DFT results

SrAgCuGe2 (I-4m2, tetragonal), Vac_Sr[0], cell size N_atoms = 25
functional: optB88-vdW
DOS within ~0.4 eV of EF: 0.404 states/eV per atom

Nb14B13S (C2)
functional: r2SCAN
DOS within ~0.4 eV of EF: 0.305 states/eV per atom

Sc5S6 (C2/m, monoclinic)
functional: r2SCAN+rVV10
DOS within ~0.4 eV of EF: 0.384 states/eV per atom

Ti3Ag3S8 (R-3m)
functional: PBEsol
DOS within ~0.4 eV of EF: 0.372 states/eV per atom
shear modulus (VRH average): 13.09 GPa
E_VRH: 37.33 GPa
elastic modulus C11: 116.0 GPa
elastic modulus C12: 58.16 GPa
elastic modulus C13: 69.56 GPa

Ti6PtNiSi8 (Pm, monoclinic), Vac_Ti[0] (site 2 of 6), cell size N_atoms = 32
functional: HSE06
DOS within ~0.4 eV of EF: 0.407 states/eV per atom

Pd12Ag3Cu (P4/mmm, tetragonal), Vac_Pd[0] (site 3 of 5), cell size N_atoms = 32
functional: r2SCAN+SOC
DOS within ~0.4 eV of EF: 0.942 states/eV per atom

ordered In0.5Ga0.5S (I4/mcm, tetragonal), Cd_Ga, 1/8 substitution
functional: PBEsol
DOS within ~0.4 eV of EF: 0.189 states/eV per atom

Pt2Cu2Al (R-3m, rhombohedral), Cu_Al[0], cell size N_atoms = 35
functional: MS-B86bl
DOS within ~0.4 eV of EF: 0.551 states/eV per atom

MoCuAl2 (P4/mmm, tetragonal)
functional: HSE06
DOS within ~0.4 eV of EF: 0.242 states/eV per atom
spin polarization near EF: 32.07 %
largest local spin magnetic moment μ_spin: 0.659 μ_B

CaRh2GaGe (I4mm, tetragonal), Vac_Ca[0], cell size N_atoms = 25
functional: EV93
DOS within ~0.4 eV of EF: 0.417 states/eV per atom

Pd8AgZn2 (C2/m, monoclinic), Vac_Pd[0] (site 2 of 4), cell size N_atoms = 33
functional: r2SCAN+SOC
DOS within ~0.4 eV of EF: 0.762 states/eV per atom

Rh3Ge2 (P-3m1, trigonal)
functional: PBEsol
remark: doubtful
DOS within ~0.4 eV of EF: 0.313 states/eV per atom

Sc6O5 (C2/m, monoclinic)
functional: MS-PBEl
DOS within ~0.4 eV of EF: 0.478 states/eV per atom

ordered AlAs0.5Sb0.5 (Amm2, orthorhombic)
functional: TASK
DOS within ~0.4 eV of EF: 0.298 states/eV per atom

Ge5Te6 (C2/m)
functional: PBEsol
DOS within ~0.4 eV of EF: 0.481 states/eV per atom

Hf2Pd3In (P-3m1), Mg substituting for In, 1 in 6
functional: r2SCAN
DOS within ~0.4 eV of EF: 0.580 states/eV per atom

NbMoS2Se2 (P-6m2, hexagonal), Se_Mo[0], cell size N_atoms = 24
functional: r2SCAN+D3(BJ)
DOS within ~0.4 eV of EF: 0.521 states/eV per atom

AgCu2I4 (I-4)
functional: LDA
DOS within ~0.4 eV of EF: 0.751 states/eV per atom

Sr2PtI (P21/m), neutral Sr vacancy (7-fold site), 32-atom cell
functional: r2SCAN
DOS within ~0.4 eV of EF: 0.346 states/eV per atom

Ba3Cr2O8 (R-3m, rhombohedral), Ca_Ba (10-fold site), 1/6 substitution
functional: PBEsol
DOS within ~0.4 eV of EF: 0.396 states/eV per atom
spin polarization near EF: 97.70 %
net spin magnetic moment per cell: 4 μ_B
largest local spin magnetic moment μ_spin: 0.803 μ_B

ordered Ta0.5Nb1.5CN (P-6m2, hexagonal), C_i[0], cell size N_atoms = 32
functional: r2SCAN
DOS within ~0.4 eV of EF: 0.294 states/eV per atom

Lu12AsPS8 (Amm2, orthorhombic)
functional: SOGGA
DOS within ~0.4 eV of EF: 0.516 states/eV per atom

Pd5Ag (P4/mmm, tetragonal), Vac_Pd[0] (site 3 of 3), cell size N_atoms = 54
functional: r2SCAN+D3(BJ)
DOS within ~0.4 eV of EF: 1.345 states/eV per atom

PtPd9Zn2 (P4/mmm, tetragonal), Vac_Pd[0] (site 3 of 4), cell size N_atoms = 48
functional: PBEsol
DOS within ~0.4 eV of EF: 1.101 states/eV per atom